| Formula | Space group | Method | Result |
|---|---|---|---|
| MoPNSe₃ | C2/m, #12 | PET-MAD, harmonic, on a structure that the potential relaxed and DFT didn't | lowest optical phonon at Γ (negative if imaginary) by a learned potential 3 cm⁻¹; highest phonon at Γ without the LO shift by a learned potential 1507 cm⁻¹; lowest phonon among the waves that double the cell (negative if imaginary) by a learned potential 2 cm⁻¹; most imaginary phonon (negative, or 0 if there is none) by a learned potential 0 cm⁻¹; top of the phonon spectrum by a learned potential 1507 cm⁻¹; mean phonon frequency by a learned potential 296 cm⁻¹ |
| NiRh₄Bi₅ | P6₃/mmc, #194 | a learned potential, harmonic, on a structure that the potential relaxed and DFT didn't | lowest optical phonon at Γ (negative if imaginary) by a learned potential 25 cm⁻¹; highest phonon at Γ without the LO shift by a learned potential 223 cm⁻¹; lowest phonon among the waves that double the cell (negative if imaginary) by a learned potential 13 cm⁻¹; most imaginary phonon (negative, or 0 if there is none) by a learned potential 0 cm⁻¹; top of the phonon spectrum by a learned potential 225 cm⁻¹; mean phonon frequency by a learned potential 115 cm⁻¹ |
| Cu₃AlAs₂ | Amm2, #38 | PET-MAD, harmonic, on a structure that the potential relaxed and DFT didn't | lowest optical phonon at Γ (negative if imaginary) by a learned potential -71 cm⁻¹; highest phonon at Γ without the LO shift by a learned potential 423 cm⁻¹; lowest phonon among the waves that double the cell (negative if imaginary) by a learned potential -71 cm⁻¹; most imaginary phonon (negative, or 0 if there is none) by a learned potential -71 cm⁻¹; top of the phonon spectrum by a learned potential 423 cm⁻¹ |
| Ag₃PtSbTe₄ | P2₁/c, #14 | PET-MAD, harmonic, on a structure that the potential relaxed and DFT didn't | lowest optical phonon at Γ (negative if imaginary) by a learned potential 9 cm⁻¹; highest phonon at Γ without the LO shift by a learned potential 177 cm⁻¹; lowest phonon among the waves that double the cell (negative if imaginary) by a learned potential -5 cm⁻¹; top of the phonon spectrum by a learned potential 177 cm⁻¹ |
| RuIrTaSe6 | Pmn21 | PET-MAD, harmonic, on a structure that the potential relaxed and DFT didn't | lowest optical phonon at Γ (negative if imaginary) by a learned potential 9 cm⁻¹; highest phonon at Γ without the LO shift by a learned potential 315 cm⁻¹; lowest phonon among the waves that double the cell (negative if imaginary) by a learned potential 6 cm⁻¹; most imaginary phonon (negative, or 0 if there is none) by a learned potential 0 cm⁻¹; top of the phonon spectrum by a learned potential 315 cm⁻¹; mean phonon frequency by a learned potential 160 cm⁻¹ |
| Ti₇Ge | P6̄m2, #187 | PET-OMat, harmonic, on a structure that the potential relaxed and DFT didn't | lowest optical phonon at Γ (negative if imaginary) by a learned potential 16 cm⁻¹; highest phonon at Γ without the LO shift by a learned potential 306 cm⁻¹; lowest phonon among the waves that double the cell (negative if imaginary) by a learned potential 8 cm⁻¹; most imaginary phonon (negative, or 0 if there is none) by a learned potential 0 cm⁻¹; top of the phonon spectrum by a learned potential 306 cm⁻¹; mean phonon frequency by a learned potential 185 cm⁻¹ |
| CuPtS2 | P-4m2 | PET-MAD, harmonic, on a structure that the potential relaxed and DFT didn't | lowest optical phonon at Γ (negative if imaginary) by a learned potential 5 cm⁻¹; highest phonon at Γ without the LO shift by a learned potential 476 cm⁻¹; lowest phonon among the waves that double the cell (negative if imaginary) by a learned potential 3 cm⁻¹; most imaginary phonon (negative, or 0 if there is none) by a learned potential 0 cm⁻¹; top of the phonon spectrum by a learned potential 476 cm⁻¹; mean phonon frequency by a learned potential 226 cm⁻¹ |
| LiAlHO | Cm, #8 | PET-MAD, harmonic, on a structure that the potential relaxed and DFT didn't | lowest optical phonon at Γ (negative if imaginary) by a learned potential 36 cm⁻¹; highest phonon at Γ without the LO shift by a learned potential 1578 cm⁻¹; lowest phonon among the waves that double the cell (negative if imaginary) by a learned potential 14 cm⁻¹; most imaginary phonon (negative, or 0 if there is none) by a learned potential 0 cm⁻¹; top of the phonon spectrum by a learned potential 1578 cm⁻¹; mean phonon frequency by a learned potential 556 cm⁻¹ |
| SrSn2O5 | Pbam | PET-MAD, harmonic, on a structure that the potential relaxed and DFT didn't | lowest optical phonon at Γ (negative if imaginary) by a learned potential 81 cm⁻¹; highest phonon at Γ without the LO shift by a learned potential 725 cm⁻¹; lowest phonon among the waves that double the cell (negative if imaginary) by a learned potential 54 cm⁻¹; most imaginary phonon (negative, or 0 if there is none) by a learned potential 0 cm⁻¹; top of the phonon spectrum by a learned potential 740 cm⁻¹; mean phonon frequency by a learned potential 343 cm⁻¹ |
| GaTaO₂ | Pmm2, #25 | PET-MAD, harmonic, on a structure that the potential relaxed and DFT didn't | lowest optical phonon at Γ (negative if imaginary) by a learned potential 1 cm⁻¹; highest phonon at Γ without the LO shift by a learned potential 967 cm⁻¹; lowest phonon among the waves that double the cell (negative if imaginary) by a learned potential -2 cm⁻¹; top of the phonon spectrum by a learned potential 986 cm⁻¹ |
| CoCu₂GeAs₃ | P1̄, #2 | a learned potential, harmonic, on a structure that the potential relaxed and DFT didn't | lowest optical phonon at Γ (negative if imaginary) by a learned potential -11 cm⁻¹; highest phonon at Γ without the LO shift by a learned potential 337 cm⁻¹; lowest phonon among the waves that double the cell (negative if imaginary) by a learned potential -33 cm⁻¹; most imaginary phonon (negative, or 0 if there is none) by a learned potential -33 cm⁻¹; top of the phonon spectrum by a learned potential 338 cm⁻¹ |
| NiSnTe3 | Cm | PET-MAD, harmonic, on a structure that the potential relaxed and DFT didn't | lowest optical phonon at Γ (negative if imaginary) by a learned potential -1 cm⁻¹; highest phonon at Γ without the LO shift by a learned potential 229 cm⁻¹; lowest phonon among the waves that double the cell (negative if imaginary) by a learned potential -12 cm⁻¹; most imaginary phonon (negative, or 0 if there is none) by a learned potential -12 cm⁻¹; top of the phonon spectrum by a learned potential 229 cm⁻¹ |